Computed values

We ran GGA-PBEsol on Ca2TeCl2 (P-3m1) and found that its elastic constant C33 is 37.03 GPa, its elastic constant C44 is 30.63 GPa, its Poisson's ratio (Hill average) is 0.317, its longitudinal speed of sound in a polycrystal is 4.179 km/s, its transverse speed of sound in a polycrystal is 2.162 km/s and its elastic Debye temperature is 239.8 K.
We ran GGA-PBEsol on tetragonal Ti2VC3 (I4/mmm) and found that its density of states within about 0.4 eV of the Fermi level is 0.356 states/eV per atom, its shear modulus (Hill average) is 204.5 GPa, its Young's modulus (Hill average) is 495.5 GPa, its elastic constant C11 is 541.3 GPa, its elastic constant C12 is 186.2 GPa and its elastic constant C13 is 126.9 GPa.
When tetragonal Pb4MgSe4S (I4) is calculated with PET-MAD-S 1.6 (machine-learned potential), the bulk modulus is 47 GPa.
When a trigonal SrAu2AgZn2(11-20) slab (P-3m1) (4.5 Å film) is calculated with r2SCAN+D4 (remark: doubtful), the work function is 3.79 eV.